DFT results

| Crystal | Space group | System | Functional | Remark | Result |
|---|---|---|---|---|---|
| TaRh2 | Cmmm | (010) surface, 6.0 Å film | DFT (PBEsol) | - | work function 4.84 eV |
| monoclinic Sc4FeTe(010) | C2/c | 12.1 Å film | HSE06 hybrid DFT | - | theoretical E_gap 0.00 eV |
| cubic Mg3Gd | Fm-3m | Gd-site Ca, 1 in 8 | DFT (PBEsol) | not the ground state; doubtful | average DOS within approximately ±0.4 eV of the Fermi level 1.239 states/eV per atom |
| L1₂-ordered Pd3Ag(111) | - | 11.3 Å film | rVV10 | - | work function 5.36 eV |
| mcbirneyite (copper(II) orthovanadate) | - | - | DFT (PBEsol) | doubtful: the cells may be in different spin or electronic states, so their differences needn't come from the stated change | spin polarisation near the Fermi level -37.26 %; largest atomic spin magnetic moment 0.505 μ_B |
| Pd9Cu2Bi | P4/mmm | - | r2SCAN meta-GGA | - | average DOS within approximately ±0.4 eV of the Fermi level 0.782 states/eV per atom |
| Hf3FeRh2 | P4/mmm | (110) surface, 8.8 Å film | DFT (PBEsol) | - | work function 4.17 eV |
| orthorhombic Ta4Nb5W | Amm2 | - | HSE06 hybrid DFT | - | enthalpy of formation -0.01 eV per atom |